First-principles data

Calculations on InAl3As4 (Amm2) (-1% biaxial strain in the (010) plane) with SevenNet-l3i5+D3(BJ) (machine-learned potential) yield an energy relative to the unstrained cell of 1.744 meV/atom and a mean in-plane stress, positive in tension of -1.155 GPa.

With PBEsol+D3(BJ), we obtain for BiSbTe₃ (Cm) (remark: doubtful) a density of states within about 0.2 eV of the Fermi level of 0.055 states/eV per atom.